When S on Se's site in free-standing monolayer MoSSe (Janus 2H) is calculated with HSE (remark: not checked against measurements), the formation energy when neutral (from α-S and solid Se) is -0.37 eV. When Zr-for-Mo substitution in a freestanding 2H-phase MoS2 monolayer is calculated with rev-vdW-DF2 (remark: not checked against measurements), the formation energy when neutral (from hcp Zr and bcc Mo) is -0.19 eV.